Q: What does PET-OMat-S (machine-learned potential) give for Mg4Ta2Pd3Ir3 (#123)?
A: The lowest optical phonon at the zone centre (negative if imaginary) is 74.74 cm⁻¹.

Task: estimate the PET-OMat-S (machine-learned potential) result for CoCuAl2 (#67).
Answer: lowest optical phonon at the zone centre (negative if imaginary) 108.4 cm⁻¹

Task: estimate the PET-OMat-S (machine-learned potential) result for FeNbF6 (#225).
Answer: lowest optical phonon at the zone centre (negative if imaginary) 29.08 cm⁻¹

Task: estimate the WC result for BaLuTe2F (P4/mmm).
Answer: lowest optical phonon at the zone centre (negative if imaginary) 39.86 cm⁻¹

Task: estimate the PET-MAD-S 1.6+D3(BJ) (machine-learned potential) result for InGeTe3 (#148).
Answer: lowest optical phonon at the zone centre (negative if imaginary) 39.43 cm⁻¹

Task: estimate the rVV10 result for C2H8CdI2N4O2 (#14).
Answer: lowest optical phonon at the zone centre (negative if imaginary) 22.36 cm⁻¹

Task: estimate the PBEsol result for NbNi2 (#139).
Answer: lowest optical phonon at the zone centre (negative if imaginary) 189.4 cm⁻¹

Task: estimate the PET-MAD-S 1.6 (machine-learned potential) result for La2Rh3Zn (#166).
Answer: lowest optical phonon at the zone centre (negative if imaginary) 64.68 cm⁻¹

Q: What does PBEsol give for HgAlSbSe (#160)?
A: The lowest optical phonon at the zone centre (negative if imaginary) is 28.88 cm⁻¹.

Q: What does PBEsol give for Al8PAs5Sb2 (R3m)?
A: The lowest optical phonon at the zone centre (negative if imaginary) is 32.18 cm⁻¹.

Task: estimate the PBEsol+D3(BJ) result for Na9PTe3 (Pm-3m).
Answer: lowest optical phonon at the zone centre (negative if imaginary) 57.30 cm⁻¹

Q: What does PET-OMat-S (machine-learned potential) give for FeCoSi (#156)?
A: The lowest optical phonon at the zone centre (negative if imaginary) is 175.2 cm⁻¹.

Q: What does PET-OMat-S (machine-learned potential) give for LaAuZnSb2 (#156)?
A: The lowest optical phonon at the zone centre (negative if imaginary) is 51.75 cm⁻¹.

Q: What does SevenNet-l3i5 (machine-learned potential) give for Na2Hg2GeSn (P-6m2) (remark: doubtful: it relaxed to a cell whose proportions differ from the given one's by over 8%)?
A: The lowest optical phonon at the zone centre (negative if imaginary) is -27.64 cm⁻¹.

Q: What does MACE-MPA-0 (machine-learned potential) give for Mo3RhPt2 (#156)?
A: The lowest optical phonon at the zone centre (negative if imaginary) is -55.37 cm⁻¹.

Task: estimate the PET-MAD-S 1.6 (machine-learned potential) result for YZnIn (P-6m2).
Answer: lowest optical phonon at the zone centre (negative if imaginary) 60.02 cm⁻¹

Q: What does PBEsol give for TiV2Cr (#71)?
A: The lowest optical phonon at the zone centre (negative if imaginary) is 183.7 cm⁻¹.

Q: What does r2SCAN+D3(BJ) give for C2As2F12N2Te4 (#14) (at a pressure of 8 GPa)?
A: The lowest optical phonon at the zone centre (negative if imaginary) is 24.28 cm⁻¹.

Q: What does N12 give for YScSb (I4/mmm)?
A: The lowest optical phonon at the zone centre (negative if imaginary) is 90.56 cm⁻¹.

Task: estimate the CHGNet 0.3.0 (machine-learned potential) result for BaSiV2O8 (#164).
Answer: lowest optical phonon at the zone centre (negative if imaginary) -58.94 cm⁻¹

Task: estimate the BEEF-vdW result for Sc4Au3Zn (#123).
Answer: lowest optical phonon at the zone centre (negative if imaginary) 45.62 cm⁻¹

Task: estimate the MACE-MPA-0 (machine-learned potential) result for Zr2Al3Ga (Fmmm).
Answer: lowest optical phonon at the zone centre (negative if imaginary) -91.28 cm⁻¹

Q: What does r2SCAN give for SrCuMnGe2 (#119)?
A: The lowest optical phonon at the zone centre (negative if imaginary) is 75.24 cm⁻¹.

Q: What does SevenNet-0 (machine-learned potential) give for Co2TiCu2 (#166)?
A: The lowest optical phonon at the zone centre (negative if imaginary) is 53.69 cm⁻¹.

Q: What does PET-OMat-S (machine-learned potential) give for Mg2HgZnSe4 (#160)?
A: The lowest optical phonon at the zone centre (negative if imaginary) is 25.38 cm⁻¹.

Task: estimate the MACE-MPA-0 (machine-learned potential) result for CaMgOS (P63mc).
Answer: lowest optical phonon at the zone centre (negative if imaginary) 98.00 cm⁻¹

Task: estimate the MACE-MPA-0 (machine-learned potential) result for ScHfYTi5 (#38).
Answer: lowest optical phonon at the zone centre (negative if imaginary) 68.10 cm⁻¹

Task: estimate the r2SCAN result for YAuPd4 (#216).
Answer: lowest optical phonon at the zone centre (negative if imaginary) 54.71 cm⁻¹

Task: estimate the PBEsol result for Mg2SiSe4 (#164).
Answer: lowest optical phonon at the zone centre (negative if imaginary) 61.28 cm⁻¹, onset of strong absorption (10 per μm) 3.110 eV, reflectance at 589 nm 23.98 %, refractive index at 589 nm 2.916, extinction coefficient at 589 nm 0.094 and refractive index at 193 nm 2.509

Q: What does PET-OMAD-S+D3(BJ) (machine-learned potential) give for C20H10N2 (#2) (at a pressure of 1.5 GPa)?
A: The lowest optical phonon at the zone centre (negative if imaginary) is 52.52 cm⁻¹.

Task: estimate the HSE06 result for BaYMn4P4 (P4/mmm) (remark: doubtful).
Answer: lowest optical phonon at the zone centre (negative if imaginary) 53.83 cm⁻¹

Q: What does EAM (force field) give for Ta7Ni6 (R-3m)?
A: The lowest optical phonon at the zone centre (negative if imaginary) is 31.93 cm⁻¹.